- clean TiN(100), reaction GaMe3 → GaMe2* + Me* (GaMe3 = trimethylgallium) at a full inhibitor layer of aniline (bound by aniline → C6H6N* + ½ H2; 4.5 per nm²), less one molecule per cell,, 1.78 nm² surface unit cell: rev-vdW-DF2//r2SCAN+rVV10 (remark: not checked against measurements; from a constrained structure, not a true saddle) transition-state energy (relative to the separated reactants) -0.10 eV, activation barrier (from the adsorbed state) 0.57 eV, shift of the transition-state energy by the inhibitor (inhibited less uninhibited surface, each at its best site) -0.17 eV
- bare (110) face of tungsten, reaction Y(MeCp)3 → C18H20Y* + H* (by C-H scission; Y(MeCp)3 = tris(methylcyclopentadienyl)yttrium), 1.13 nm² surface unit cell: RPBE//r2SCAN+rVV10 (remark: r2SCAN+rVV10 missed its lab check on barriers; crowded by its periodic images) transition-state energy (relative to the separated reactants) -0.21 eV
- amorphous HfO2 with 6.7 OH per nm², reaction Hf(NMe2)4 → HfC8H24N4(H)* (in which the surface's O-H bond parts, with what it took from the surface in brackets; Hf(NMe2)4 = tetrakis(dimethylamido)hafnium) at a full inhibitor layer of butyl(dimethylamino)dimethylsilane (bound by SiMe2(nBu)(NMe2) + H* → SiC6H15* + C2H7N; 2.5 per nm²), less one molecule per cell,, 1.19 nm² cell: optB88-vdW//r2SCAN+rVV10 (remark: not checked against measurements; one patch of a glass that a learned potential made) transition-state energy (relative to the separated reactants) -0.72 eV, activation barrier (from the adsorbed state) 0.11 eV, reaction energy (from the separated reactants to the adsorbed products) -1.83 eV
- amorphous SiO2 with 4.1 OH per nm², reaction [C6H5O3P]H* + MoO2Cl2 → [C6H5O3P]MoO2Cl* + HCl at a full inhibitor layer of phenylphosphonic acid (bound by PhPO3H2 + OH* → PC6H6O3* + H2O; 3.4 per nm²), 1.45 nm² cell: HSE06-D3(BJ)//r2SCAN+rVV10 (remark: not checked against measurements; one patch of a glass that a learned potential made; the slab has a lower form) transition-state energy (relative to the separated reactants) 0.05 eV, activation barrier (from the adsorbed state) 1.27 eV, reaction energy (from the separated reactants to the separated products) -0.39 eV
- bare (111) face of copper, reaction [C4H9S]* + Ru(dmpd)2 → dmpd* + [C4H9S]Ru(dmpd) (Ru(dmpd)2 = bis(2,4-dimethylpentadienyl)ruthenium) at a full inhibitor layer of butanethiol (bound by BuSH → C4H9S* + ½ H2; 6.1 per nm²), less one molecule per cell,, 1.48 nm² surface unit cell: rev-vdW-DF2//r2SCAN+rVV10 (remark: not checked against measurements; an inhibitor lifts off the surface, over an unknown barrier; from a constrained structure, not a true saddle) transition-state energy (relative to the separated reactants) 4.39 eV, activation barrier (from the adsorbed state) 4.92 eV
- bare (0001) face of ruthenium, reaction CCTBA → C12H9Co2O6* + H* (by C-H scission; CCTBA = dicobalt hexacarbonyl tert-butylacetylene) at a full inhibitor layer of aniline (bound by aniline → C6H6N* + ½ H2; 1.9 per nm²), 1.57 nm² surface unit cell: optB88-vdW//r2SCAN+rVV10 (remark: not checked against measurements; other bonds change too; the inhibitors move aside, over an unknown barrier; the top may be a constrained point on the way into the layer) transition-state energy (relative to the separated reactants) -0.77 eV, shift of the transition-state energy by the inhibitor (inhibited less uninhibited surface, each at its best site) 4.80 eV